(10-14) surface of MnCl2, reaction Mn(CH3)2* → Mn vacancy + Mn(CH3)2(g) at a top Mn atom (originally bonded to 5 Cl), 1.58 nm² slab cell
functional: ωB97M-V//r2SCAN+rVV10
remark: not checked against measurements; a state may be metastable
desorption energy (E_des) of the etch product: 2.05 eV

gas-phase dissociative ionization e⁻ + Hf(NMe2)(OEt) → Hf(NMe2) + OEt⁺ (rearranged) + 2 e⁻
functional: r2SCAN-D4//ωB97X-D3(BJ)
remark: not checked against measurements
reaction threshold energy from thermochemistry at 0 K: 11.29 eV

4H-SiC, oxygen-carbon pair (O_C–C_Si), energetically preferred configuration in each charge state
functional: DD-r2SCAN
remark: not checked against measurements
ε(2+/1+) − E_v: 1.36 eV
pressure dependence of the (+2/+1) level above E_V, d(E_T − E_V)/dP: 5 meV/GPa
pressure coefficient of the (+2/+1) transition level relative to the conduction band, as depth below the CBM: -2 meV/GPa

bare Mo(110) versus amorphous SiO2 with 4.1 OH per nm², initial uptake of trimethylindium with no inhibitor, precursor at 10 Pa
functional: transition-state theory on optB88-vdW//r2SCAN+rVV10 (no better than guessing on published processes)
remark: r2SCAN+rVV10 missed its lab check on sticking probabilities; first steps on ideal surfaces, not a film's selectivity; one patch of a glass that a learned potential made; the slab has a lower form; this approach missed its lab check on selectivity; uptake on Mo(110) may be too high
log10 of the ratio of the uptake rate on Mo(110) to that on SiO2 at 150 °C: 0.0
log10 of the ratio of the uptake rate on Mo(110) to that on SiO2 at 250 °C: 0.0
log10 of the ratio of the uptake rate on Mo(110) to that on SiO2 at 350 °C: 0.2

amorphous InGaZnO4 of low density (5.24 g/cm³), O atom (bonded to 2 In and 1 Ga; 2.58 Å from the defect) at interstitial H (charge -1; as H on metal; nearest metals Ga at 1.6 Å, In at 2.0 Å, Ga at 2.9 Å, Ga at 3.1 Å and Ga at 3.1 Å)
functional: DFT-r2SCAN
remark: such values missed their lab check; a learned potential made the glass; usually not the lowest form at this charge
¹⁷O quadrupolar coupling constant C_Q: 5.41 MHz
asymmetry η_Q of the quadrupole coupling tensor: 0.55

Cl impurity in a Σ3(110) twist boundary of BCC Mo, Mo-site substitution, solute areal density 1.19 nm⁻²
functional: LAK + Landauer transport
remark: the same calculation in r2SCAN missed its lab check on pure metals' clean boundaries; may not be converged
solute contribution to the specific grain boundary resistance: 0.246 fΩ m²
ASR (area-specific resistance): 1.04 fΩ m²
mean electron reflection probability: 53.6 %
Landauer conductance per unit area: 0.5163 ×10¹⁵ S/m²

isolated neutral Cd–Cs atom pair, lowest state identified, negative values mean the cesium end is negative
functional: scalar-relativistic r2SCAN
net electric dipole at a pair distance of 2.4 Å: 7.64 D
net electric dipole at a pair distance of 2.6 Å: 7.86 D
net electric dipole at a pair distance of 2.8 Å: 8.15 D
net electric dipole at a pair distance of 3 Å: -0.38 D
net electric dipole at a pair distance of 3.25 Å: 0.36 D
net electric dipole at a pair distance of 3.5 Å: 0.97 D

gas-phase reaction MoH2Cp2 + Si(O)(OSiH3)2 → MoH(OSiH(OSiH3)2)Cp2, second reactant: a molecular model of a silanone, which is an Si=O; surface modeled: silica
functional: transition-state theory with Eckart tunneling on r2SCAN-D4//ωB97X-D3(BJ)
remark: not checked against measurements; overstated, as the saddle lies below the reactants
log10(k_∞/cm³ molecule⁻¹ s⁻¹) at 100 °C: -11.4
log10(k_∞/cm³ molecule⁻¹ s⁻¹) at 200 °C: -12.4
log10(k_∞/cm³ molecule⁻¹ s⁻¹) at 300 °C: -13.0
log10(k_∞/cm³ molecule⁻¹ s⁻¹) at 400 °C: -13.4

gaseous TaEt, name: ethyltantalum
functional: binary-encounter-Bethe (BEB) theory on Hartree-Fock orbitals with an ωB97M-V threshold
remark: not checked against measurements; Hartree-Fock's electronic state may differ from DFT's
Maxwell-averaged electron ionisation rate coefficient ⟨σv⟩ at T_e = 2 eV: 1.4e-15 m³/s
Maxwell-averaged electron ionisation rate coefficient ⟨σv⟩ at T_e = 3 eV: 7e-15 m³/s
Maxwell-averaged electron ionisation rate coefficient ⟨σv⟩ at T_e = 5 eV: 3e-14 m³/s
Maxwell-averaged electron ionisation rate coefficient ⟨σv⟩ at T_e = 10 eV: 1.1e-13 m³/s

bare m-ZrO2(-111) surface, surface O atom (bonded to 3 Zr, and to Zr of the adsorbate; 0.5 Å below the adsorbate-free surface's top heavy atom; one of 2 alike) beside reacted Zr(NMe2)4 (split into C6H18N3Zr (on O and Zr) and C2H6N (on Zr)), areal coverage of 0.75 per square nanometer
functional: HSE06 ΔSCF on r2SCAN+rVV10 geometries
remark: its lab check passed, but had no case like this; other products may be lower
O 1s core-level binding energy (CLBE, from the surface's pre-adsorption vacuum level, aligned to one measured peak): 535.11 eV
O 1s CLS relative to the substrate component: -0.06 eV

polar orthorhombic (Pca21) ZrO2 with La on 6.25% of the cation sites and compensating vacancies on 1.56% of the O sites, (111) film at -1% biaxial strain, one quasi-random Zr30La2O63 cell
functional: DFT (LDA)
remark: not checked against measurements
⟨ε^S⟩, static relative permittivity: 25.2
static relative permittivity ε_r along the film normal at constant strain: 25.9
average high-frequency dielectric constant ε_∞: 5.45
ε_aa(0) at fixed strain, a being the long axis: 21.6
static dielectric tensor component ε_22 at constant strain: 26.3
clamped static relative permittivity along the polar axis c: 27.8

TiCl(OH)⁺ formation from gas-phase TiCl2(OH) (e⁻ + TiCl2(OH) → TiCl(OH)⁺ + Cl + 2e⁻)
functional: r2SCAN-D4//ωB97X-D3(BJ)
remark: not checked against measurements
reaction threshold energy from thermochemistry at 0 K: 12.20 eV